First-principles data

monoclinic Ti2TaMo6(010) surface (#12) (19.8 Å film) was studied in r²SCAN+SOC, where its vacuum work function equals 4.70 eV.